- gaseous Ta(OH)2⁺, triplet, cation of: dihydroxotantalum: PBE0-D3(BJ)//ωB97X-D3(BJ) (remark: the singlet is spin-contaminated, so the true gap may differ much; a ground state's spin is unsure) electronic energy of the singlet relative to the triplet 0.11 eV
- cubic Al2Y [#227], interstitial chlorine atom: DFT (r2SCAN) (remark: not checked against measurements) formation energy relative to that of Cl's most stable site (extreme Al-rich limit, where a native defect costs no energy) 2.50 eV, formation energy relative to that of Cl's most stable site (extreme Y-rich limit, where a native defect costs no energy) 1.69 eV, formation energy relative to that of Cl's most stable site (chemical potentials midway between their two extremes) 1.15 eV